Simulation summary

β-Si3N4(10-10) termination carrying 4.5 NH2 + 4.5 NH per nm², adsorbed product of the step NH2* + H2S → SH* + NH3, surface coverage 0.76 nm⁻² by r2SCAN on r2SCAN+rVV10 geometries (remark: the product may have lower forms) => adsorbate-induced vacuum level shift relative to the adsorbate-free surface 0.32 eV
a Si dangling bond (backed by three C) near the interface of SiO2 on the polar faces of 4H-SiC, 0.8 Å into the 4H-SiC from interface 1, the Si face, (0001), of 4H-SiC against SiO2, total charge 0, reaction: among the atoms of Si-H + H2S, a step that breaks Si-H and S-H and forms Si-H, Si-S and O-H by r2SCAN+rVV10 (remark: one path at one site in one model; a more direct path may be much lower; not checked against measurements) => Ea,fwd 1.40 eV, reverse reaction barrier 0.44 eV
reaction of [Rh(NH3)(H2O)5]³⁺ with NH3 in water to yield [Rh(NH3)2(H2O)4]³⁺ and H2O by ωB97M-V/SMD//B3LYP-D4 with no outer waters (remark: this method missed its lab check; the method's mean absolute error on like measurements is 9.3 log units) => binding constant expressed as log10 K at 25 °C 14.3, ΔrG⦵(25 °C) -81.6 kJ mol⁻¹
Mo atom dissolved interstitially in amorphous GeS2, averaged over the lowest-energy site in each cell by DD-PBE0 on r2SCAN geometries (remark: not checked against measurements; a learned potential made the glass; the guest binds to a flaw of the glass in some cells) => E(0/+1) - E_VBM 1.08 eV
bare Ta(100), recoil ejection of Ta from the surface, kick along the outward normal to the Ta atom, which has 9 Ta-Ta bonds to the surface and is outermost, 0.87 nm² cell at 0 K by r²SCAN (remark: this method missed its lab check on differences between elements' cohesive energies) => neutral Ta removal energy at frozen geometry 8.95 eV
a-In-Zn-O (cation ratio In:Zn = 2:1), In atom (bonded to 6 O and 1 H; to 6 O without the defect; 2.11 Å from the defect) at interstitial H (charge -1; as H on metal; nearest metals In at 1.7 Å, Zn at 1.8 Å, In at 2.1 Å, In at 3.3 Å and In at 3.4 Å) by LAK on r2SCAN geometries (remark: such values missed their lab check, which had only other elements; a learned potential made the glass; usually not the lowest form at this charge) => ¹¹⁵In C_Q -205 MHz
O vacancy near the amorphous HfO2/amorphous SiO2 interface, at a depth of 0.8 Å in amorphous SiO2 from interface 1 by HSE (remark: one site in one model; a nearby site is lower; a lower state of another sort isn't counted; this method missed its lab check) => (+2/0) charge transition level above the a-HfO2 VBM 1.97 eV
2H-molybdenum(IV) telluride, interstitial silver by r2SCAN+rVV10 (remark: the spin is unsure; a lower state may be missing) => number of unpaired electrons in the +1 charge state 0.0, number of unpaired electrons in the 0 charge state 1, on-site magnetic moment of Ag in the 0 charge state, integrated over the PAW sphere 0.06 μB
dimerized Si(100)-(2×1) slab with one Si–NH2 and one Si–H bond per dimer (all Si–NH2 on the same side of the row), band of the Si-N stretch of NH2 bonded to Si (2 modes per cell) at the reacting site after the step N-H* + SiMe3(NMe2) → N-SiMe3* + HNMe2, 1.2 nm² supercell by GGA-PBEsol (remark: not checked against measurements; the product may have lower forms) => per-cell infrared absorption intensity for light polarized normal to the surface 17 km/mol
amorphous In-Ga oxide (In:Ga = 2:1), H atom (neighbours In at 1.85 Å (which has 5 O), In at 1.94 Å (6 O); nearest O at 2.44 and 2.57 Å) at interstitial H (charge -1; as H on metal; nearest metals In at 1.9 Å, In at 1.9 Å, Ga at 2.6 Å, In at 3.2 Å and Ga at 3.3 Å) by LAK on r2SCAN geometries (remark: such values missed their lab check, which had only other elements; a learned potential made the glass; usually not the lowest form at this charge; includes a lasting rearrangement of the glass) => ²H NMR quadrupolar coupling parameter C_Q 0.076 MHz, asymmetry parameter η of the electric field gradient tensor 0.07
tetragonal (P42/nmc) ZrO2 with uncompensated O vacancies on 1.56% of the O sites, constrained to polar-phase (111) (ε_biaxial = 0%), own most stable orientation, Zr32O63 per cell by HSE06 on r2SCAN+rVV10 geometries (remark: not checked against measurements) => offset of the highest occupied level from that of the polar Pca2_1 film, aligned at the anions 0.23 eV, conduction band minimum relative to that of the polar Pca21 film (aligned at the anions) 0.15 eV
Si dangling bond with back-bonds to two Si and one Ge near the interface between the HfO2/SiO2 bilayer and Si0.5Ge0.5(001) pseudomorphic to Si, 0.6 Å into the Si0.5Ge0.5 from interface 4, the lower (001) face of Si0.5Ge0.5 against SiO2, total charge +1, reaction: Si-H + H on an anion → bare Si + H2 by r2SCAN + harmonic transition-state theory (remark: one path at one site in one model; the reactants have a lower arrangement; only H's modes are counted; no tunnelling; the same calculation in HSE06 missed its lab check) => forward H/D kinetic isotope effect at 125 °C 3.6, forward H/D kinetic isotope effect at 400 °C 2.3
monoclinic hafnium(IV) oxide in P21/c, #14, calcium-on-hafnium substitution adjacent to a nitrogen-on-oxygen substitution, ground-state configuration in each charge state by r²SCAN (remark: the supercell may bias an open shell's anisotropy; not checked against measurements) => lowest principal elastic dipole moment at charge +1 and EF = Ev (positive sign: defect expands the lattice) 9.2 eV, intermediate principal value of the force dipole tensor (elastic dipole, positive for dilation of the crystal) in the +1 charge state, EF at the valence band top 14.4 eV, highest principal component of the elastic dipole tensor, P_max (charge state +1, Fermi level at the valence band maximum, positive for expansion of the host) 18.1 eV
isolated Nb adatom on Os(0001) at an A step (square microfacet) by transition-state theory on RPBE with r2SCAN+rVV10's prefactor (remark: the same calculation in r2SCAN+rVV10 missed its lab check on barriers; the prefactor is assumed, and may be tenfold off) => step-edge exchange rate per path for adatom descent at 25 °C 0.012 s⁻¹, step-edge exchange rate per path for adatom descent at 100 °C 9.4 s⁻¹, step-edge exchange rate per path for adatom descent at 250 °C 19000 s⁻¹, step-edge exchange rate per path for adatom descent at 400 °C 1.2e+06 s⁻¹
tetragonal TiAlN2 in I41/amd, #141, chlorine interstitial migration, ground state Cl_N with the N atom pushed out, fast direction lying in (001), p(HCl) = p(H2) = 1 bar, infinite dilution, compound formation suppressed by r2SCAN + harmonic transition-state theory (remark: not checked against measurements; the small cell strains the interstitial, raising its energy; the small cell strains the saddle, raising its energy; a lower path may have been missed) => log₁₀[Φ/(atoms m⁻¹ s⁻¹)] at 100 °C -147.0, log₁₀[Φ/(atoms m⁻¹ s⁻¹)] at 400 °C -74.1, log₁₀[Φ/(atoms m⁻¹ s⁻¹)] at 800 °C -40.3
ordered Hf0.5Zr0.5O2 in Pc, #7, lanthanum-on-zirconium substitution adjacent to a tungsten-on-hafnium substitution, alloy with ordered site occupancies, energetically preferred defect structure taken separately for each charge by r²SCAN (remark: the supercell may bias an open shell's anisotropy; not checked against measurements) => change in formation energy per unit tensile biaxial strain in the (001) plane for charge state -1 with the Fermi level at the valence band maximum -192 meV/%, linear coefficient of E_f(ε) for uniaxial stress in the [100] direction, ε > 0 in tension, charge state -1, εF at the VBM -27 meV/%
F_1 on Nb(100) by GGA-PBEsol (remark: the same calculation in r2SCAN+rVV10 missed its lab check on barriers) => hopping diffusion barrier E_hop along the lowest-barrier direction 0.239 eV
amorphous In-Ga-Zn oxide (In:Ga:Zn = 3:1:1), Zn atom (bonded to 5 O at 1.98 to 2.13 Å), defect-free, quenched sample 8 by r2SCAN with semicore states (remark: such values missed their lab check; a learned potential made the glass) => ⁶⁷Zn NMR quadrupolar coupling parameter C_Q 6.8 MHz
EtSH adsorbed on bare Ni(100), coverage 1.04 per nm², intact by r2SCAN+rVV10 (remark: at best metastable, as a reacted form is lower in r2SCAN+rVV10) => E_def(surface) 0.15 eV, molecular deformation energy on adsorption 0.02 eV, interaction energy (E_int) of the distorted fragments, adsorbate and surface -2.04 eV, Ec^nl contribution to E_ads -0.37 eV
reaction Co(cyclo[C(CHCH3)CHCHCHCH])* → Co* + cyclo[C(CHCH3)CHCHCHCH]* on Co/Si-terminated CoSi2(110) by rev-vdW-DF2 (remark: this method puts whole depositions too far uphill; the surface itself rearranges) => energy change of the surface reaction, each species adsorbed on its own -0.47 eV
surface reaction NH2(ads) + O(ads) → NH(ads) + OH(ads) on Si-terminated HfSi(210) (lattice parameters b < c < a) by RPBE//rev-vdW-DF2 => reaction barrier referenced to the separately adsorbed reactants 1.42 eV
amorphous In-Ga-Zn oxide (In:Ga:Zn = 2:3:1), O atom (bonded to 1 In and 2 Ga; 3.79 Å from the defect) at interstitial H (charge -1; as a hydroxyl; nearest metals Ga at 2.5 Å, In at 2.7 Å, In at 2.8 Å, In at 3.0 Å and Ga at 3.0 Å) by r²SCAN (remark: not checked against measurements; a learned potential made the glass; it may ionize in a larger cell; metals trap two of the electrons, and in HSE06 such forms are almost never as stable as charge +1; without the cell's charged background, about 0.2 eV higher per unit of positive charge; with the core hole its sign may differ) => O 1s XPS binding energy shift (initial-state approximation) referenced to the mean of all O sites in the defect-free film -0.16 eV, initial-state oxygen 1s core-electron binding energy minus that of the same atom without the defect 0.11 eV
wurtzite GaN with 16.7% Li and 16.7% Nb on the cation sublattice, stress-free, single Ga32Li8Nb8N48 special quasirandom structure, lowest-barrier path found without constraints for polarization reversal in 48 formula units by HSE06 on r2SCAN+rVV10 geometries => calculated band gap (at the transition state) 1.40 eV
α-quartz GeO2 in P3121, Al on Ge's site, net spin 2 μB at charge +1 and 1 μB at charge 0, in a metastable form at charge +1 by DD-r2SCAN (remark: such values missed their lab check) => ΔE_rel at q = +1, initial geometry q = 0 1.38 eV, ΔE_rel at q = 0, initial geometry q = +1 1.57 eV